Computed values

| formula | method | remark | E_m of the V interstitial/interstitialcy along [4-510] [eV] |
|---|---|---|---|
| V diffusion along the Σ7 (21-30)[0001] symmetric tilt grain boundary in hcp Ru | PBEsol | the same calculation in r2SCAN missed its lab check; may depend on the cell's width | 3.61 |